Calculated properties

Task: estimate the optPBE-vdW result for a sheet of ZnSnO3 in R3m (3 layers) (remark: doubtful).
Answer: work function 5.61 eV

Q: What does LDA give for Li8N2Te in I41md, tetragonal?
A: The theoretical widest gap near the Fermi level is 2.406 eV and the theoretical gap between filled and empty levels is 2.406 eV.

Task: estimate the HSE06 result for a (1 0 0)-oriented surface of CoSiZr in Pnma, orthorhombic (9.6 Å film).
Answer: theoretical band gap 0.00 eV

Task: estimate the HSE06 result for Ni4ScTi7 in Cm, monoclinic (close pair).
Answer: density of states within about 0.4 eV of the Fermi level 0.577 states/eV per atom

Task: estimate the PBEsol result for a neutral Zn monovacancy (site 1 of 3) in MgSe2Zn in Cm, monoclinic (24-atom cell, from the pure elements) (remark: doubtful: it relaxed to a cell whose proportions differ from the given one's by over 8%).
Answer: formation energy 3.59 eV

Task: estimate the r2SCAN result for α-GaBr2 in Pnna.
Answer: formation energy -0.97 eV per atom

Task: estimate the SOGGA result for a (1 0 0)-oriented surface of CuHfPdPt in I-4m2, tetragonal (7.9 Å film).
Answer: work function 4.50 eV

Task: estimate the r2SCAN+SOC result for a (0 0 1)-oriented surface of BiGaO3 in Pcca, orthorhombic (14.9 Å film).
Answer: electron affinity 3.01 eV

Q: What does r2SCAN give for InSeTl in C2/m, monoclinic?
A: The theoretical band gap is 0.00 eV.

Q: What does r2SCAN give for O replacing C (next to 3 Hf and 3 Zr) in C2Hf3N2Zr in R3m, rhombohedral (1 in 8)?
A: The density of states within about 0.4 eV of the Fermi level is 0.245 states/eV per atom.

Task: estimate the mBJ result for WSe3O12 in R-3.
Answer: hole mass (harmonic mean over directions) 2.762 m_e

Task: estimate the HSE06 result for a (1 0 1)-oriented surface of rutile O2Sn (5.3 Å film).
Answer: electron affinity 6.00 eV
When O2Sn (P42/mnm) is measured, the electron affinity is 4.9 eV.

Q: What does HISS give for a neutral Ti monovacancy (site 3 of 6) in NiPtSi8Ti6 in Pm, monoclinic (32-atom cell)?
A: The density of states within about 0.4 eV of the Fermi level is 0.357 states/eV per atom.

Q: What does HSE06 give for the (100) surface of NdSF in P4/nmm (5.8 Å film)?
A: The ionization energy is 5.83 eV.

Task: estimate the r2SCAN result for La replacing Ba in BaCaSe3Zn in Cmcm, orthorhombic (1 in 6).
Answer: substitution energy 1.28 eV

Task: estimate the HSE06 result for Zr replacing In in AlInTe4Zn in I-4, tetragonal (1 in 5).
Answer: substitution energy 0.11 eV

Q: What does LDA give for Au3Sn2 in Fdd2, orthorhombic?
A: The density of states within about 0.2 eV of the Fermi level is 0.298 states/eV per atom.

Task: estimate the PBEsol result for α-IrLi2O3 in C2/m, monoclinic.
Answer: shear modulus (Hill average) 60.61 GPa, Young's modulus (Hill average) 157.1 GPa, Poisson's ratio (Hill average) 0.296, longitudinal speed of sound in a polycrystal 5.145 km/s and transverse speed of sound in a polycrystal 2.771 km/s

Q: What does r2SCAN+D3(BJ)-ATM give for the (010) surface of Ta2NbAsP2 in Amm2 (14.9 Å film)?
A: The density of states within about 0.2 eV of the Fermi level is 0.286 states/eV per atom.

Task: estimate the GAM result for vanadium replacing Ti (site 2 of 2) in CSnTi3 in C2/m, monoclinic (1 in 18).
Answer: density of states within about 0.4 eV of the Fermi level 0.933 states/eV per atom

Task: estimate the HSE12 result for W replacing Ta in Ba3O8Ta2 in R-3m, rhombohedral (1 in 4).
Answer: theoretical widest gap near the Fermi level 5.557 eV, theoretical gap between filled and empty levels 0.000 eV, net spin moment of the cell 1 μB and largest spin moment on one atom 0.709 μB

Q: What does N12 give for Bi2Hf3Pd3Sb in P-6, hexagonal?
A: The formation energy is -0.43 eV per atom.

Task: estimate the LDA result for a neutral Sr monovacancy (site 2 of 2) in Al2MoO9Sr3 in P-3m1, trigonal (45-atom cell, from the pure elements) (remark: doubtful: it includes the strain energy of another functional's geometry).
Answer: formation energy 9.37 eV

Task: estimate the r2SCAN+rVV10 result for the (100) surface of AgNi2GaF8 in Cmmm (10.0 Å film).
Answer: electron affinity 5.40 eV

Task: estimate the r2SCAN result for CaLa5Mg4 in P4/mmm, tetragonal.
Answer: density of states within about 0.2 eV of the Fermi level 1.048 states/eV per atom

Task: estimate the r2SCAN+D3(BJ)-ATM result for a (1 0 1)-oriented surface of In2PdSn4Sr2 in I4/mmm, tetragonal (11.4 Å film).
Answer: surface energy 0.64 J/m²

Q: What does rVV10 give for Sn substituting for In in Cu2InBi2Se2O4 in I4/mmm (1 in 4) (remark: doubtful: the cell's symmetry or starting geometry may have kept it from a lower structure)?
A: The mean distance from the doped site to its 8 nearest neighbours is 2.287 Å.

Q: What does LDA give for Pd2Ti in I4/mmm, tetragonal?
A: The volume is 14.5 Å³ per atom.

Q: What does PBEsol give for a (1 1 0)-oriented surface of CoHfInNi in F-43m, cubic (8.7 Å film)?
A: The magnetic moment is 0.00 μB per atom.

Q: What does LDA give for a (0 0 1)-oriented surface of Cr4Ni in Fmmm, orthorhombic (9.9 Å film) (remark: doubtful: it includes the strain energy of another functional's geometry)?
A: The surface energy is 3.77 J/m².

Task: estimate the LDA result for a (1 1 0)-oriented surface of BaCuSn in C2/m, monoclinic (8.3 Å film).
Answer: work function 3.76 eV

Q: What does rVV10 give for Bi2Ge2S2Te3 in R3m, rhombohedral?
A: The formation energy is -0.21 eV per atom.